Computed values

Crystal; Space group; System; Functional; Remark; Result
Ga4SrBaO8; F-43m; -; SevenNet-l3i5 (machine-learned potential); -; heat of formation -1.91 eV atom⁻¹
hexagonal ZrO; -; +1.6% [1-100] uniaxial strain; HSE; -; wavenumber of the lowest-lying optical phonon at the Brillouin zone centre (negative if imaginary) 194.6 1/cm
ZnCa2O2ClBr; I4mm; -; GGA-PBEsol; doubtful; average electron effective mass 0.35 mₑ
GaAgPtPd; I4/mmm; (001) plane strained biaxially by +2%; GGA-PBEsol; -; mean atomic volume 15.1 A^3/atom
Sn3Zr2S7Se3; P3m1; -; HSE06+D3(BJ); -; heat of formation -1.03 eV atom⁻¹
RuPtO4; Cmmm; -2.4% biaxial strain in the (001) plane; r²SCAN; without LO-TO splitting; highest Γ-point phonon frequency 796 1/cm
Cu2NiLa; R3m; -; PET-OMat-S (machine-learned potential); -; mean atomic volume 18.2 A^3/atom
Ga2Zn2MgBa; P-3m1; -; HSE; -; heat of formation -0.31 eV atom⁻¹
NiSc2SiO6; R-3; -; TASK; -; largest on-site spin moment 1.726 μB
Al3RhIr2; Cmmm; -; PBEsol+DMFT; -; "maximum long-time d-shell magnetic moment in the paramagnetic phase 0.064 μB; maximum short-time (τ = 0) d-shell moment 1.118 μB; quasi-particle mass in units of the bare band mass 1.044"
MgZn7S5Se3; P3m1; -; GGA-PBEsol; -; heat of formation -0.81 eV atom⁻¹
CaBa4S5; R-3m; -; r2SCANh; -; calculated smallest valence-to-conduction band gap at the same k-point 3.338 eV
BeMg2Zn2Te5; R3m; -; r²SCAN; without LO-TO splitting; highest Γ-point phonon frequency 467 1/cm
AlYZn4; P6/mmm; -; HSE; -; calculated E_gap 0.00 eV
AlZrN2; I4_1/amd; -; GGA-PBEsol; -; mean atomic volume 10.4 A^3/atom
Rh4TiIn3; P4/mmm; -; GGA-PBEsol; -; "DOS within ~0.2 eV of EF 0.455 states/eV per atom; G_VRH 64.09 GPa; Hill-averaged Young's modulus 172.3 GPa; elastic constant C11 258.9 GPa; elastic constant C12 129.8 GPa; elastic constant C13 165.7 GPa"